First-principles data

| formula | space group | case | theory | remark | result |
|---|---|---|---|---|---|
| CdSiSb2 | - | (110) film, about 9 Å thick (on the ordered crystal's own axes), with P for the outermost Sb | r2SCAN meta-GGA | - | ionization potential 5.1 eV |
| La2CrIr3P4 | P-4m2, No. 115 | Cr_P[0] defect (site 1 of 3), 30-atom cell | r2SCAN meta-GGA | not the ground state | mean outward shift of the defect site's first shell of neighbours 0.079 Å; largest shift of a host atom 0.115 Å |
| Mo5S6Se4 | Cm | sheet, 1 layer | HISS | - | theoretical smallest direct gap 2.069 eV |
| SrRh2As2 | I4/mmm | (101) surface, 15.2 Å film | r2SCAN meta-GGA | - | density of states within about 0.2 eV of the Fermi level 0.401 states/eV per atom |
| Cu2HgGeS2Se2 | Fmm2, No. 42 | - | r2SCAN meta-GGA | - | formation energy -0.3 eV/atom |
| Mg3Cd3SSe5 | Cm, No. 8 | - | r2SCAN meta-GGA | - | electron effective mass 0.19 m_e |
| L10 AuCu | P4/mmm | Hg substituting for Au, 1 in 16 | r2SCAN meta-GGA | - | density of states within about 0.4 eV of the Fermi level 0.269 states/eV per atom |
| TiRhGe | P63/mmc, No. 194 | (10-10) face, 11.2 Å film | r²SCAN+D3(BJ) | - | work function 4.9 eV |
| stannite Cu2ZnSiTe4 | I-42m | Ru substituting for Zn, 1 in 5 | MACE-MPA-0+D3(BJ) (machine-learned potential) | - | substitution energy 1.7 eV |
| PtBi2Se | R-3m | - | r2SCAN meta-GGA | - | lattice constant a 4.011 Å; lattice constant c 21.84 Å |
| Sn3S4Se2 | - | sheet | r2SCAN meta-GGA | - | ionization potential 6.5 eV |
| ZrSnO4 | C2/c | (001) surface, 7.6 Å film | rigid-ion Morse (force field) | - | surface energy 1.9 J/m2 |
| Rh4CoAl5 | P4/mmm | Au substituting for Co, 1 in 4 | GGA-PBEsol | - | lattice constant a 2.972 Å; lattice constant c 14.72 Å; mean distance from the doped site to its 8 nearest neighbours 2.602 Å; change in volume per atom 1.749 % |
| Ga3TeSeS | Cm, No. 8 | two-dimensional crystal, 2 layers | MS1 | doubtful | electron affinity 3.6 eV |
| L12 TaIr3 | Pm-3m, No. 221 | Nb_Ta defect, 1 in 8 | r2SCAN meta-GGA | - | density of states within about 0.4 eV of the Fermi level 0.360 states/eV per atom |
| Hf2Ta4C5 | C2/m, No. 12 | N_C defect (next to 6 Hf), 1 in 15 | BEEF-vdW | doubtful: it includes the strain energy of another functional's geometry | substitution energy -1.4 eV |
| Pb8S7Se | Cmmm, No. 65 | P_S defect (site 2 of 3), 1 in 14 | r2SCAN meta-GGA | - | theoretical widest gap near the Fermi level 0.468 eV; theoretical gap between filled and empty levels 0.000 eV |
| Hf3Ge3N8 | C2 | Ga substituting for Ge (site 1 of 2), 1 in 6 | AM05 | - | net spin moment of the cell 0.984 μB; largest spin moment on one atom 0.139 μB |
| ZnCr2GeO6 | R3, No. 146 | - | PBEsol+DMFT | - | largest lasting moment of a d shell in the paramagnet 2.940 μB; largest instantaneous moment of a d shell 3.070 μB |
| HfTaS3Se | - | Nb_Ta defect in a sheet, 1 in 6 | HSE06 hybrid DFT | doubtful: it includes the strain energy of another functional's geometry | substitution energy -0.3 eV |
| Y5NiSe4 | I4/m, No. 87 | S_Se defect, 1 in 12 | r2SCAN meta-GGA | - | lattice constant a 9.052 Å; lattice constant c 5.777 Å; mean distance from the doped site to its 6 nearest neighbours 2.851 Å; change in volume per atom -0.849 % |
| Ti2Pt9Pd | P4/mmm, No. 123 | - | r2SCAN meta-GGA | - | lattice constant a 3.915 Å; lattice constant c 11.81 Å |
| Ni2AgIn2 | P3m1 | - | r2SCAN meta-GGA | - | formation energy -0.1 eV/atom |
| Ca3Mg4La | P4/mmm | neutral Mg vacancy (next to 4 Ca and 4 La), 32-atom cell, from the pure elements | r2SCAN meta-GGA | - | formation energy 1.1 eV |